DFT results

r²SCAN gives Al5 Ir1 Ti1 (P4/mmm) a formation enthalpy of -0.60 eV per atom. r2SCAN+U predicts that KBa4Np3O12 (R-3) has a formation enthalpy of -3.20 eV per atom. r²SCAN gives Ir1 Mg1 (C2/m) a formation enthalpy of -0.39 eV per atom. r²SCAN predicts that Pt1 Sc2 Sn2 (C2/m) has a formation enthalpy of -0.85 eV per atom. r²SCAN gives Hf1 Li1 S4 Sn1 (Imma) a formation enthalpy of -1.27 eV per atom. r2SCAN+rVV10 gives C$_6$H$_{15}$BrN$_2$O$_4$ (P2$_1$) a formation enthalpy of -0.54 eV per atom. r²SCAN predicts that Na6 O6 Se1 (R$\bar{3}$) has a formation enthalpy of -1.42 eV per atom. r²SCAN predicts that Pd8Si2S (C2/m) has a formation enthalpy of -0.48 eV per atom.